How well do first-principles methods describe PdSnF6 (R-3)?

### Lattice constant c
| source | value | notes |
|---|---|---|
| DFT-r2SCAN | 14.57 Å | calculated |
| lab | 14.64 Å | LiSbF6 type |